First-principles data

* tetragonal RbCuO (I4/mmm), initial space group I4/mmm: PBE (remark: doubtful: it includes the strain energy of another functional's geometry) energy of formation -1.0 eV/atom
* In5GaTe2Se4, sheet, +3% biaxial strain in its plane: PBE (remark: doubtful) ionization energy 5.7 eV
* tetragonal TiAlCu$_2$ (P4mm): PBEsol density 6.243 g/cm³, mean distance to the nearest neighbour 2.529 Å, lattice constant a 2.893 Å, lattice constant c 6.419 Å, mean distance from the Al site to its 10 nearest neighbours 2.701 Å
* tetragonal Li$_2$CoMnO$_4$ (I-4m2): PW91 net moment 0.6 μB/atom
* NdNaOS (P4/nmm): MACE-MPA-0 (machine-learned potential) volume 19 Å³/atom
* rhombohedral La$_2$ScAlO$_6$ (R-3): PBEsol volume 12 Å³/atom
* trigonal ScGe$_2$GaTe$_5$ (P3m1): rVV10 volume 29 Å³/atom
* orthorhombic Pb$_3$HfSn$_2$O$_9$ (Cmmm): PBEsol calculated band gap 2.6 eV